Q: What does r2SCAN+rVV10 give for MgO in the rock-salt structure with Cd occupying 4 of the 16 Mg sites in the cell (single quasirandom supercell with P1 symmetry at zero stress, pseudocubic axes a, b, c from shortest to longest) (remark: not checked against measurements)?
A: The lattice constant a is 4.340 Å, the lattice constant b is 4.340 Å, the lattice constant c is 4.350 Å, the volume per formula unit is 20.48 Å³ and the largest deviation of a cell angle from 90° is 0.4 degrees.

Task: estimate the LDA result for zinc-blende-type AlN alloyed with Be and Hf at cation fractions of 8.33% and 8.33%, respectively (fully relaxed, single Al40Be4Hf4N48 SQS) (remark: not checked against measurements).
Answer: lattice constant a 4.359 Å

Q: What does r2SCAN+rVV10 give for Ge-substituted wurtzite ZnO (cation-site fraction 2.08%) with compensating cation vacancies (cation-site fraction 2.08%) (fully relaxed, single Zn46GeO48 SQS) (remark: not checked against measurements)?
A: The lattice constant a is 3.227 Å and the lattice constant c is 5.192 Å.

Task: estimate the PBEsol result for the 8-formula-unit perovskite SrZrO3 cell containing 1 Zn and 2 Nb in place of Zr atoms (lowest-energy configuration found, zero stress, space group P-1, pseudocubic axes with a ≤ b ≤ c) (remark: not checked against measurements).
Answer: lattice constant a 4.044 Å, lattice constant b 4.053 Å, lattice constant c 4.062 Å, volume per formula unit 66.59 Å³, mean bond angle at the anions that join octahedra 157.1 degrees and largest deviation of a cell angle from 90° 0.4 degrees

Task: estimate the r2SCAN+rVV10 result for Li/Y co-doped rocksalt ZnO with 4.17% Li and 4.17% Y on the cation sites (fully relaxed, single Zn44Li2Y2O48 SQS) (remark: not checked against measurements).
Answer: lattice constant a 4.279 Å

Q: What does r2SCAN+rVV10 give for perovskite SrTiO3 with 2 Ca for Sr and 2 Zr for Ti in 8 formula units (one quasi-random cell, stress-free, space group P1, pseudocubic axes a ≤ b ≤ c) (remark: not checked against measurements)?
A: The lattice constant a is 3.923 Å, the lattice constant b is 3.924 Å, the lattice constant c is 3.964 Å and the volume per formula unit is 61.01 Å³.

Task: estimate the r2SCAN+rVV10 result for perovskite SrZrO3 with 2 substitutional Sc_Zr and 1 V_O in 8 formula units (configuration: lowest-energy found, stress: none, space group: Pm, axes: pseudocubic (a ≤ b ≤ c)) (remark: not checked against measurements).
Answer: lattice constant a 4.085 Å, lattice constant b 4.089 Å, lattice constant c 4.096 Å, volume per formula unit 68.41 Å³, mean bond angle at the anions that join octahedra 156.4 degrees and largest deviation of a cell angle from 90° 0.3 degrees

Q: What does r2SCAN+rVV10 give for a (111) superlattice of perovskite SrTiO3 and BaZrO3 (1 and 1 cation planes in turn, stress-free, space group I-4, pseudocubic axes a ≤ b ≤ c) (remark: not checked against measurements; its symmetry isn't settled)?
A: The lattice constant a is 4.042 Å, the lattice constant b is 4.042 Å, the lattice constant c is 4.061 Å, the volume per formula unit is 66.33 Å³ and the mean bond angle at the anions that join octahedra is 173.3 degrees.

Q: What does r2SCAN give for wurtzite GaN alloyed with Zn and Ge at 12.5% and 12.5% of the cation sites, respectively (fully relaxed, single Ga36Zn6Ge6N48 SQS) (remark: not checked against measurements)?
A: The lattice constant a is 3.188 Å and the lattice constant c is 5.194 Å.

Q: What does r2SCAN+rVV10 give for Ca/Si co-doped rocksalt Al0.75Sc0.25N with 4.17% Ca and 4.17% Si on the cation sites (fully relaxed, single Al32Sc12Si2Ca2N48 SQS) (remark: not checked against measurements)?
A: The lattice constant a is 4.200 Å.

Q: What does LDA give for a TiO2/GeO2 superlattice (anatase structure, (100) orientation) (2 and 2 cation planes in turn, stress-free, space group Pmna, the ideal anatase cell's axes) (remark: not checked against measurements)?
A: The lattice constant a is 3.700 Å, the lattice constant b is 3.739 Å, the lattice constant c is 9.250 Å and the volume per formula unit is 31.99 Å³.

Q: What does LDA give for Mg/Mo co-doped rocksalt AlN with 37.5% Mg and 12.5% Mo on the cation sites (fully relaxed, single Al24Mg18Mo6N48 SQS) (remark: not checked against measurements)?
A: The lattice constant a is 4.160 Å.

Task: estimate the PBEsol result for Ca/Zr co-doped SrTiO3 perovskite (4 Ca replacing Sr and 4 Zr replacing Ti per 8 f.u.) (single quasirandom supercell with P1 symmetry at zero stress, pseudocubic axes a, b, c from shortest to longest) (remark: not checked against measurements).
Answer: lattice constant a 3.938 Å, lattice constant b 3.959 Å, lattice constant c 3.964 Å and volume per formula unit 61.80 Å³

Task: estimate the r2SCAN result for layered hexagonal (held flat) ZnO with Sn on 2.08% of the cation sites and compensating vacancies on 2.08% of the cation sites (stress-free, one quasi-random Zn46SnO48 cell) (remark: not checked against measurements).
Answer: lattice constant a 3.417 Å and lattice constant c 4.501 Å

Task: estimate the PBEsol result for the 8-formula-unit perovskite BaTiO3 cell containing 1 Zn and 2 Nb in place of Ti atoms (minimum-energy configuration among those sampled, fully optimized, Cm symmetry, a ≤ b ≤ c in pseudocubic notation) (remark: not checked against measurements).
Answer: lattice constant a 4.016 Å, lattice constant b 4.028 Å, lattice constant c 4.028 Å, volume per formula unit 65.17 Å³, mean bond angle at the anions that join octahedra 174.0 degrees and largest deviation of a cell angle from 90° 0.1 degrees

Q: What does r2SCAN give for layered hexagonal (held flat) AlN with Ga on 16.7% of the cation sites and Lu on 16.7% of the cation sites (stress-free, one quasi-random Al32Ga8Lu8N48 cell) (remark: not checked against measurements)?
A: The lattice constant a is 3.397 Å and the lattice constant c is 4.379 Å.